r2SCAN meta-GGA run on (112̄0)-oriented Al₂As₄BIn surface (space group R3m), 7.9 Å thick finished: specific surface energy = 0.49 J/m2
rev-vdW-DF2 run on Sc5AsSe4 (space group Immm), (100) surface, 5.7 Å film (remark: doubtful: it includes the strain energy of another functional's geometry) finished: specific surface energy = 1.13 J/m2
r2SCAN meta-GGA run on (100)-oriented Al₄Co₃Ni₂Ru₃ surface (space group P2/m), 18.2 Å thick (remark: doubtful) finished: specific surface energy = 2.18 J/m2
HSE06 hybrid DFT run on (100)-oriented AgIn₅Sb surface (space group I4mm), 8.2 Å thick (remark: doubtful: it includes the strain energy of another functional's geometry) finished: specific surface energy = 0.37 J/m2
r2SCAN meta-GGA run on (110)-oriented Al₅Fe₄Ni surface (space group P4/mmm), 6.1 Å thick finished: specific surface energy = 1.74 J/m2
PET-OMAD-S (machine-learned potential) run on HfZrSi2 (space group P4/mmm), (110) surface, 13.3 Å film finished: specific surface energy = 1.22 J/m2
r2SCAN meta-GGA run on (0001)-oriented IrMg₆Pd₂ surface (space group P3̄m1), 8.5 Å thick finished: specific surface energy = 1.04 J/m2
optB86b-vdW run on (0001)-oriented TaZn₃ surface (space group P6₃/mmc), 15.5 Å thick (remark: doubtful: it includes the strain energy of another functional's geometry) finished: specific surface energy = 1.99 J/m2
AM05 run on Nb3Al2 (space group P4/mbm), (100) surface, 17.4 Å film (remark: doubtful: it includes the strain energy of another functional's geometry) finished: specific surface energy = 2.74 J/m2
r2SCAN meta-GGA run on (100)-oriented RhV surface (space group Cmmm), 17.3 Å thick finished: specific surface energy = 3.12 J/m2
DFT-LDA run on (100)-oriented AlCaZn₃ surface (space group I4mm), 8.3 Å thick (remark: doubtful: it includes the strain energy of another functional's geometry) finished: specific surface energy = 1.10 J/m2
PET-OMat-S (machine-learned potential) run on Ta5W4Al (space group P4/mmm), (101) surface, 9.6 Å film finished: specific surface energy = 3.07 J/m2
r2SCAN meta-GGA run on (100)-oriented As₂BaO₈V surface (space group C2/m), 4.1 Å thick finished: specific surface energy = 1.36 J/m2
DFT (PBEsol) run on (001)-oriented AlSe₈W₄ surface (space group F4̄3m), 5.1 Å thick finished: specific surface energy = 0.48 J/m2
r²SCAN+D3(BJ) run on (010)-oriented Al₄As₃InP₂ surface (space group Cm), 4.0 Å thick (remark: doubtful: it includes the strain energy of another functional's geometry) finished: specific surface energy = 0.80 J/m2
MACE-MPA-0 (machine-learned potential) run on (100)-oriented BCo₃ surface (space group Pnma), 12.7 Å thick finished: specific surface energy = 2.79 J/m2
r²SCAN+D3(BJ) run on (001)-oriented MgTiZn surface (space group P4/nmm), 10.3 Å thick finished: specific surface energy = 0.95 J/m2
HSE06 hybrid DFT run on (110)-oriented Ge₄MoW surface (space group P4/mmm), 11.7 Å thick (remark: doubtful: it includes the strain energy of another functional's geometry) finished: specific surface energy = 2.08 J/m2
r²SCAN+SOC run on (100)-oriented Hf₂NZr surface (space group Cmmm), 7.2 Å thick finished: specific surface energy = 1.91 J/m2
DFT (PBEsol) run on (100)-oriented CaGeNi surface (space group P4/nmm), 8.3 Å thick finished: specific surface energy = 1.01 J/m2
DFT (PBEsol) run on NaLuO2 (space group R-3m), (10-10) surface, 5.7 Å film finished: specific surface energy = 1.98 J/m2
r²SCAN+rVV10+SOC run on PbF3 (space group Fm-3m), (001) surface, 9.0 Å film finished: specific surface energy = 0.19 J/m2
MACE-MPA-0 (machine-learned potential) run on (110)-oriented Al₄LaY₅ surface (space group P4/mmm), 10.0 Å thick finished: specific surface energy = 0.98 J/m2
HSE06 hybrid DFT run on (100)-oriented Au₂Ba₂Sn surface (space group Immm), 9.5 Å thick (remark: doubtful: it includes the strain energy of another functional's geometry) finished: specific surface energy = 0.56 J/m2